{"formula": "CTe2", "sg": "Pbcn", "xc": "evGW0@r²SCAN", "theoretical smallest direct gap [eV]": 2.488}
{"formula": "Pt4 S3 Se7 Sn1", "sg": "P3m1, trigonal", "xc": "M06-SX", "theoretical smallest direct gap [eV]": 1.339}
{"formula": "CO2", "sg": "P42/mnm", "xc": "GW (G0W0@r²SCAN)", "theoretical smallest direct gap [eV]": 11.27}
{"formula": "Al1 B1 N2", "sg": "P3m1, trigonal", "xc": "evGW0@r²SCAN", "theoretical smallest direct gap [eV]": 7.135}